DFT results

Compound, Space group, Method, Remark, Result
BaP10, Cmc21, r2SCAN, signs depend on the cell's orientation, piezoelectric stress coefficient (e15) -0.18 C/m²; piezoelectric stress coefficient (e24) -0.19 C/m²; piezoelectric stress coefficient (e31) 0.03 C/m²; piezoelectric stress coefficient (e32) -0.22 C/m²; piezoelectric stress coefficient (e33) -0.14 C/m²
P2Se2O9, Cc, r2SCAN, signs depend on the cell's orientation, piezoelectric stress coefficient (e11) -0.13 C/m²; piezoelectric stress coefficient (e12) 0.92 C/m²; piezoelectric stress coefficient (e13) -0.01 C/m²; piezoelectric stress coefficient (e15) -0.47 C/m²; piezoelectric stress coefficient (e24) -0.12 C/m²; piezoelectric stress coefficient (e26) -0.42 C/m²
Ti3MgLa2Ca2O12, P1, r2SCAN, signs depend on the cell's orientation, piezoelectric stress coefficient (e31) -0.25 C/m²; piezoelectric stress coefficient (e32) 0.08 C/m²; piezoelectric stress coefficient (e33) 0.65 C/m²; piezoelectric stress coefficient (e34) 0.37 C/m²; piezoelectric stress coefficient (e35) 0.93 C/m²; piezoelectric stress coefficient (e36) 0.04 C/m²
TaMnMg2O6, P1, r²SCAN+U and HSE06, signs depend on the cell's orientation, piezoelectric stress coefficient (e31) 0.26 C/m²; piezoelectric stress coefficient (e32) 0.44 C/m²; piezoelectric stress coefficient (e33) -0.83 C/m²; piezoelectric stress coefficient (e34) -0.62 C/m²; piezoelectric stress coefficient (e35) 0.07 C/m²; piezoelectric stress coefficient (e36) 0.08 C/m²
K2PbO3, Cmc21, r2SCAN, signs depend on the cell's orientation, piezoelectric stress coefficient (e15) 0.30 C/m²; piezoelectric stress coefficient (e24) -0.29 C/m²; piezoelectric stress coefficient (e31) 0.35 C/m²; piezoelectric stress coefficient (e32) -0.48 C/m²; piezoelectric stress coefficient (e33) 0.27 C/m²
Cd4Se3S, Pmn21, r²SCAN+rVV10 and r²SCAN, signs depend on the cell's orientation, piezoelectric stress coefficient (e15) 0.16 C/m²; piezoelectric stress coefficient (e24) 0.17 C/m²; piezoelectric stress coefficient (e31) 0.20 C/m²; piezoelectric stress coefficient (e32) 0.21 C/m²; piezoelectric stress coefficient (e33) -0.36 C/m²
Mg3HgO4, Pmn21, r2SCAN, signs depend on the cell's orientation, piezoelectric stress coefficient (e15) -0.51 C/m²; piezoelectric stress coefficient (e24) -0.51 C/m²; piezoelectric stress coefficient (e31) -0.66 C/m²; piezoelectric stress coefficient (e32) -0.71 C/m²; piezoelectric stress coefficient (e33) 1.34 C/m²
Cu2WS4 (copper tungsten sulfide), P-42m, r²SCAN+rVV10 and r²SCAN, signs depend on the cell's orientation, piezoelectric stress coefficient (e14) 0.03 C/m²; piezoelectric stress coefficient (e36) 0.08 C/m²
Co3V2O8 (cobalt orthovanadate), Cmc21, r²SCAN+U and HSE06, signs depend on the cell's orientation, piezoelectric stress coefficient (e15) 0.01 C/m²; piezoelectric stress coefficient (e24) 0.07 C/m²; piezoelectric stress coefficient (e31) -0.02 C/m²; piezoelectric stress coefficient (e32) -0.01 C/m²; piezoelectric stress coefficient (e33) -0.08 C/m²
Cr2MgO6, Amm2, r²SCAN+U and HSE06, signs depend on the cell's orientation, piezoelectric stress coefficient (e15) -0.04 C/m²; piezoelectric stress coefficient (e24) -0.14 C/m²; piezoelectric stress coefficient (e31) 0.03 C/m²; piezoelectric stress coefficient (e32) -0.19 C/m²; piezoelectric stress coefficient (e33) 0.31 C/m²
Ag2ZnSnTeS3, Cm, r²SCAN+rVV10 and r²SCAN, signs depend on the cell's orientation, piezoelectric stress coefficient (e11) 0.03 C/m²; piezoelectric stress coefficient (e12) -0.01 C/m²; piezoelectric stress coefficient (e13) -0.04 C/m²; piezoelectric stress coefficient (e15) 0.18 C/m²; piezoelectric stress coefficient (e24) -0.21 C/m²; piezoelectric stress coefficient (e26) -0.01 C/m²
ZnSrB2O5, C2, r2SCAN, signs depend on the cell's orientation, piezoelectric stress coefficient (e34) 0.20 C/m²; piezoelectric stress coefficient (e36) -0.34 C/m²
YCrO4 (yttrium chromate(V)), I4122, r²SCAN+U and HSE06, signs depend on the cell's orientation, piezoelectric stress coefficient (e14) -0.14 C/m²
BaFe2O7B2, R32, r²SCAN+U and HSE06, signs depend on the cell's orientation, piezoelectric stress coefficient (e11) 0.29 C/m²; piezoelectric stress coefficient (e14) -0.11 C/m²
W2Bi3SbO12, P1, r2SCAN, signs depend on the cell's orientation, piezoelectric stress coefficient (e21) -2.43 C/m²; piezoelectric stress coefficient (e22) -4.09 C/m²; piezoelectric stress coefficient (e23) 0.76 C/m²; piezoelectric stress coefficient (e24) -0.57 C/m²; piezoelectric stress coefficient (e25) -0.34 C/m²; piezoelectric stress coefficient (e26) -0.37 C/m²
LiNbO3-type zinc metatitanate, R3c, r2SCAN, signs depend on the cell's orientation, piezoelectric stress coefficient (e15) 1.85 C/m²; piezoelectric stress coefficient (e22) 1.60 C/m²; piezoelectric stress coefficient (e31) 0.78 C/m²; piezoelectric stress coefficient (e33) 2.70 C/m²